At the r2SCAN+D3(BJ) level, a 2D slab of SnSe5 (space group C2/m, No. 12) (1 layer) shows a formation energy of -0.03 eV/atom.

At the r2SCAN level, ordered Zr1.5Ti0.5Ta3Si4 (space group P1, No. 1) shows a formation energy of -0.82 eV/atom.

At the LDA level, InBi (space group P-6m2, No. 187) (remark: doubtful: it includes the strain energy of another functional's geometry) shows a formation energy of 0.07 eV/atom.

At the rev-vdW-DF2 level, Zr2SO3I4 (space group P1, No. 1) (remark: doubtful: it relaxed to a cell whose proportions differ from the given one's by over 8%) shows a formation energy of -1.54 eV/atom.

At the PBEsol level, Ag7Cu3 (space group P4/mmm, No. 123) shows a formation energy of 0.03 eV/atom.

According to PBEsol, HgZnSeTe (space group P3m1) has a formation energy of -0.29 eV/atom.

According to vdW-DF, V2MoSi2 (space group P4/mbm, No. 127) (remark: doubtful: it includes the strain energy of another functional's geometry) has a formation energy of -0.28 eV/atom.

According to WC, Sc3ZnN (space group R-3c, No. 167) (remark: doubtful: it includes the strain energy of another functional's geometry) has a formation energy of -1.17 eV/atom.